[r²SCAN+rVV10] TiMoCo2Ge2 (space group No. 115): shear modulus = 106 GPa, Young's modulus = 269 GPa